With SevenNet-0 (machine-learned potential), we obtain for Ti2NbAlC2 (P3m1) a lowest zone-center optical phonon frequency (negative if imaginary) of 47.92 cm⁻¹.
Calculations on LaB3O6 (C2/c, #15) (-1.2% equibiaxial strain in (001)) with r²SCAN yield a computed band gap E_g of 5.76 eV.
Calculations on a 2D form of PbO with HSE06@PBE yield a computed minimum direct energy gap of 3.672 eV.
Calculations on Cd3S2Te (P-3m1) with r²SCAN yield a volume per atom of 22.8 Å³/atom.
Calculations on Nb2WMo (Cmm2, #35) with PET-MAD-S 1.6 (machine-learned potential) yield an E_form of -0.03 eV/atom.
With GGA-PBEsol, we obtain for HfSiC2 (P63mc, #186) (-0.75% equibiaxial strain in (0001)) a strain-induced change in total energy of 1.328 meV/atom and a ⟨σ_∥⟩ (tension positive) of -2.130 GPa.
With SCAN, we obtain for PbSn4Te5 (I4/mmm, #139) a volume per atom of 32.4 Å³/atom.
Calculations on Li2Ca2SbAs (Pmm2) (+2.4% uniaxial strain along [100], other dimensions held) with GGA-PBE yield a mean nearest-neighbour (NN) spacing of 2.763 angstrom, a shortest bond length from Ca to its first coordination sphere of 3.228 angstrom and a d_max from Ca to its first coordination shell of 3.491 angstrom.
With GGA-PBEsol, we obtain for Hf3ZrO8 (P-1, #2) (P-1 ordering, 46% unlike pairs) a D_calc of 9.182 g/cm3, a mean nearest-neighbour (NN) spacing of 2.070 angstrom, an a-axis lattice constant of 6.680 angstrom, a unit-cell edge length b of 7.252 angstrom and a lattice parameter c of 7.262 angstrom.
With GGA-PBEsol, we obtain for cristobalite-type BAsO4 (I-4, #82) (+3% equibiaxial strain in (001)) an a-axis lattice constant of 4.658 angstrom, a lattice parameter c of 6.645 angstrom, a D_calc of 3.449 g/cm3, a mean nearest-neighbour (NN) spacing of 1.517 angstrom, a shortest bond length from B to its first coordination sphere of 1.476 angstrom and a d_max from B to its first coordination shell of 1.476 angstrom. As measured, unstrained BAsO4 (I-4) has a = 4.458, c = 6.796 Å. As measured, unstrained BAsO4 (tetragonal, I-4) has a density of 3.64 g/cm³ (298 K).
Calculations on Fe2PtCo (I4/mmm, #139) with GGA-PBEsol yield a magnetic moment of 1.78 μ_B/atom.
Calculations on InGa3Se4 (P3m1) with LDA (remark: doubtful: it includes the strain energy of another functional's geometry) yield an E_form of -0.53 eV/atom.
With GGA-PBEsol, we obtain for NaOH (R3m) (+1.5% shear strain between [0001] and [11-20]) (remark: doubtful) a m_h* (harmonic average over directions) of 1.359 m_0.
With SevenNet-0 (machine-learned potential), we obtain for RuCo2Ni2Si10 (I4mm, #107) a bulk modulus B of 152 GPa.
Calculations on AgCu2Sn (F-43m, #216) with rev-vdW-DF2 yield a mean density of states in a window of roughly ±0.2 eV centred on E_F of 0.235 states/eV per atom and an average v_F of 11.22 10⁵ m/s.
With GGA-PBEsol, we obtain for Ti2Si3C5 (P3m1, #156) (under uniaxial strain of +0.5% in the [0001] direction) a volume per atom of 11.3 Å³/atom.